| Crystal | Case | Theory | Remark | Standard free energy change ΔG° at 25 °C [kJ/mol] |
|---|---|---|---|---|
| aqueous conversion of [Ga(NH3)3(OH)(H2O)2]²⁺ (octahedral, singlet) to [Ga(NH3)3(OH)]²⁺ (tetrahedral, singlet) | balanced by liquid water | r2SCAN-D4/SMD//B3LYP-D4 with no outer waters | not checked against measurements | 3.8 |
| aqueous conversion of [Cu(C3H6NO2)(H2O)4]⁺ (octahedral, doublet, ligand bound by 1 amine N and 1 carboxyl O) to [Cu(C3H6NO2)(H2O)2]⁺ (square planar, doublet, ligand bound by 1 amine N and 1 carboxyl O) | balanced by liquid water; ligand, in any protonation state: β-alaninate | ωB97M-V/SMD//B3LYP-D4 with no outer waters | not checked against measurements | 12.7 |
| aqueous conversion of [TiO(H2O)5]²⁺ (octahedral, singlet) to [Ti(OH)2(H2O)4]²⁺ (octahedral, singlet) | balanced by liquid water | r2SCAN-D4/SMD//B3LYP-D4 with no outer waters | not checked against measurements | -2.2 |
| aqueous conversion of [RuO2F3(H2O)]⁻ (octahedral, triplet) to [RuO2F3]⁻ (trigonal bipyramidal, triplet) | balanced by liquid water | ωB97M-V/SMD//B3LYP-D4 with 12 explicit outer waters and a learned potential's vibrations | not checked against measurements; unsure by about 10 kJ/mol | 16.0 |
| aqueous conversion of [Cu(C2H3N)(H2O)3]⁺ (distorted tetrahedral, singlet, ligand bound by 1 N) to [Cu(C2H3N)(H2O)]⁺ (linear, singlet, ligand bound by 1 N) | balanced by liquid water; ligand, in any protonation state: acetonitrile | LC-ωPBE-D3(BJ)/SMD//B3LYP-D4 with no outer waters | not checked against measurements | -5.7 |
| the aqueous conversion of [Sr(SO4)(H2O)7] (dodecahedral, singlet, ligand bound by 1 sulfuryl O) to [Sr(SO4)(H2O)6] (pentagonal bipyramidal, singlet, ligand bound by 1 sulfuryl O) | balanced by liquid water; ligand, in any protonation state: sulfate | ωB97M-V/SMD//B3LYP-D4 with no outer waters | not checked against measurements | -0.5 |
| aqueous conversion of [Cu(C2O4)2(H2O)]²⁻ (square pyramidal, doublet, ligand bound by 4 carboxyl O) to [Cu(C2O4)2]²⁻ (square planar, doublet, ligand bound by 4 carboxyl O) | balanced by liquid water; ligand, in any protonation state: oxalate | LC-ωPBE-D3(BJ)/SMD//B3LYP-D4 with no outer waters | not checked against measurements | -4.1 |
| the aqueous conversion of [Bi(NH2OH)(H2O)7]³⁺ (dodecahedral, singlet, ligand bound by 1 O on N, protonated at amine N) to [Bi(NH2OH)(H2O)8]³⁺ (tricapped trigonal prismatic, singlet, ligand bound by 1 amine N, protonated at O on N) | balanced by liquid water; ligand, in any protonation state: hydroxylamine | ωB97M-V/SMD//B3LYP-D4 with no outer waters | not checked against measurements | 21.1 |
| the aqueous conversion of [FeCl3(OH)]⁻ (tetrahedral, sextet) to [FeCl3(OH)(H2O)]⁻ (trigonal bipyramidal, sextet) | balanced by liquid water | r2SCAN-D4/SMD//B3LYP-D4 with no outer waters | not checked against measurements | 21.1 |
| the aqueous conversion of [Zn(HCO3)(OH)(H2O)3] (trigonal bipyramidal, singlet, ligand bound by 1 O, protonated at O) to [Zn(CO3)(H2O)3] (trigonal bipyramidal, singlet, ligand bound by 2 O) | balanced by liquid water; ligand, in any protonation state: carbonate | LC-ωPBE-D3(BJ)/SMD//B3LYP-D4 with no outer waters | not checked against measurements | -3.4 |
| aqueous conversion of [WO2F2(H2O)2] (distorted octahedral, singlet) to [WOF2(OH)2(H2O)] (octahedral, singlet) | balanced by liquid water | r2SCAN-D4/SMD//B3LYP-D4 with no outer waters | not checked against measurements | 0.8 |
| the aqueous conversion of [Mg(C4H4O6)(H2O)5] (octahedral, singlet, ligand bound by 1 carboxyl O, protonated at alcohol O ×2) to [Mg(C4H4O6)(H2O)3] (octahedral, singlet, ligand bound by 1 alcohol OH and 2 carboxyl O, protonated at alcohol O and coordinated alcohol O) | balanced by liquid water; ligand, in any protonation state: L-tartrate | r2SCAN-D4/SMD//B3LYP-D4 with no outer waters | not checked against measurements | 1.0 |